First-principles data

clean NiSi(010) (Pnma setting, b the shortest axis), Br atom (bonded to Si of the surface; one of 2 alike) of reacted Br2 (split into 2 × Br (on Si)), 0.89 nm⁻² coverage; r2SCAN+rVV10 (remark: the thin slab distorts; the surface is metastable, as it has a lower form; other products may be lower); adsorbate–substrate bond distance d(Br–Si): 2.26 angstrom; height above the topmost non-hydrogen atom of the adsorbate-free surface: 2.2 angstrom